| Compound | Space group | System | Method | Result |
|---|---|---|---|---|
| AgYS$_{2}$ | P$\bar{4}$2$_{1}$m, No. 113 | - | PET-OMat-S (machine-learned potential) | bulk elastic modulus 64 GPa |
| GdSr$_{2}$O$_{4}$(100) surface | Pbam, No. 55 | 9.2 Å film | PBEsol | surface energy σ 1.2 J/m² |